Compound, Symmetry, System, Method, Remark, Result
Co2Cu3In5, P3m1, -, GGA-PBEsol, -, density 8.552 g/cm³; mean distance to the nearest neighbour 2.627 Å; lattice constant a 3.052 Å; lattice constant c 21.25 Å; mean distance from the Co site to its 6 nearest neighbours 2.631 Å
Fe8PtNi, P3m1, -, r²SCAN, -, density 9.300 g/cm³; mean distance to the nearest neighbour 2.564 Å; lattice constant a 2.585 Å; lattice constant c 21.62 Å; mean distance from the Pt site to its 12 nearest neighbours 2.639 Å
ordered Sn0.5Si0.5O2, P4122, -, HSE, -, density 2.661 g/cm³; mean distance to the nearest neighbour 1.701 Å; lattice constant a 8.120 Å; lattice constant c 7.979 Å
Ga5AlN3As3, Cm, -, GGA-PBEsol, -, density 5.487 g/cm³; mean distance to the nearest neighbour 2.103 Å; lattice constant a 11.67 Å; lattice constant b 3.598 Å; lattice constant c 10.12 Å; β of the conventional cell 113.8 °
Fe2InSi, P4/mmm, -, GGA-PBEsol, -, density 8.358 g/cm³; mean distance to the nearest neighbour 2.464 Å; lattice constant a 2.816 Å; lattice constant c 6.379 Å; mean distance from the In site to its 14 nearest neighbours 2.838 Å
ZrAlFe3Co, R3m, -, GGA-PBEsol, not the ground state, density 7.570 g/cm³; mean distance to the nearest neighbour 2.481 Å; lattice constant a 4.688 Å; lattice constant c 11.92 Å; mean distance from the Al site to its 16 nearest neighbours 2.813 Å
Nb3V3Fe2, Fmmm, Fmmm order with 50% unlike pairs, r²SCAN, -, density 7.962 g/cm³; mean distance to the nearest neighbour 2.611 Å; lattice constant a 6.120 Å; lattice constant b 8.464 Å; lattice constant c 8.748 Å
TeAsI, Cm, Pm order with 50% unlike pairs, HSE06+D3, -, density 5.747 g/cm³; mean distance to the nearest neighbour 2.857 Å
NbZn2, I4/mmm, -, GGA-PBEsol, -, density 8.326 g/cm³; mean distance to the nearest neighbour 2.663 Å; lattice constant a 2.847 Å; lattice constant c 11.01 Å; mean distance from the Zn site to its 12 nearest neighbours 2.745 Å
Co4N3, I4/mmm, -, GGA-PBEsol, -, density 8.115 g/cm³; mean distance to the nearest neighbour 1.921 Å; lattice constant a 3.854 Å; lattice constant c 7.652 Å; mean distance from the Co site to its first shell of neighbours 1.941 Å
NaYZn2Ga2, P-3m1, -, r²SCAN, -, density 5.191 g/cm³; mean distance to the nearest neighbour 2.755 Å; lattice constant a 4.450 Å; lattice constant c 7.127 Å; mean distance from the Na site to its 14 nearest neighbours 3.296 Å
EuCo4Sb3, P4/mmm, -, GGA-PBEsol, -, density 8.823 g/cm³; mean distance to the nearest neighbour 2.548 Å; lattice constant a 4.105 Å; lattice constant c 8.411 Å; mean distance from the Sb site to its first shell of neighbours 2.459 Å